Computed values

Compound & Symmetry & Functional & Volume [Å³ per atom] \\
\hline
FeSTe & Pmn2$_1$, No. 31 & PBEsol & 16.6 \\